First-principles data

Bᵢ in monoclinic HfO₂ (net spin 0 μB at charge -1 and 1 μB at charge -2) was studied in HSE06 hybrid DFT (remark: one charge is never the lowest (negative U); such energies were too low in their lab check), where its vertical absorption energy for exciting an electron from the defect at charge -2 to the conduction band equals 2.11 eV.